Calculations on the (110) surface of Hf3Zn2 (P4/mmm) (4.6 Å film) with DFT (r2SCAN) yield a mean distance to the closest neighbouring atom of 2.811 angstrom, a vertical distance between the film's topmost and bottommost nuclei of 2.436 angstrom and a shortest nearest-neighbor distance of 2.772 angstrom.
With DFT (r2SCAN), we obtain for W3TeO12 (R-3) (remark: doubtful: two programs disagree under PBEsol) a mean distance to the closest neighbouring atom of 1.901 angstrom.
With DFT (r2SCAN), we obtain for the (112̄0) rhombohedral VO surface (R3̄m, #166) (6.6 Å slab) a mean distance to the closest neighbouring atom of 2.080 angstrom, a vertical distance between the film's topmost and bottommost nuclei of 6.350 angstrom and a shortest nearest-neighbor distance of 2.039 angstrom.
Calculations on the (110) monoclinic Ti₃Se₄ surface (C2/m, #12) (10.0 Å slab) with DFT (r2SCAN) yield a mean distance to the closest neighbouring atom of 2.477 angstrom, a vertical distance between the film's topmost and bottommost nuclei of 9.543 angstrom and a shortest nearest-neighbor distance of 2.395 angstrom.
Calculations on the (010) surface of Sc4N2Se3 (C2/m) (3.7 Å film) with hybrid DFT (HSE06) yield a mean distance to the closest neighbouring atom of 2.176 angstrom, a vertical distance between the film's topmost and bottommost nuclei of 3.443 angstrom and a shortest nearest-neighbor distance of 1.965 angstrom.
With DFT (r2SCAN), we obtain for the (100) monoclinic TaNb₂W₈ surface (C2/m, #12) (7.8 Å slab) a mean distance to the closest neighbouring atom of 2.697 angstrom, a vertical distance between the film's topmost and bottommost nuclei of 6.868 angstrom and a shortest nearest-neighbor distance of 2.675 angstrom.
Calculations on a slab model of the (100) surface of BaZn₂InSn (about 9 Å thick, orientation given in the ordered crystal's axes, with gallium in place of the outermost indium) with DFT-PBEsol yield a mean distance to the closest neighbouring atom of 2.834 angstrom, a thickness between the outermost atoms of 7.241 angstrom and a distance from a substituted site to the nearest host atom in the film of 2.590 angstrom.
With DFT (r2SCAN), we obtain for the (110) orthorhombic Al₄CO₄ surface (Cmc2₁, #36) (9.6 Å slab) a mean distance to the closest neighbouring atom of 1.758 angstrom, a vertical distance between the film's topmost and bottommost nuclei of 8.189 angstrom and a shortest nearest-neighbor distance of 1.692 angstrom.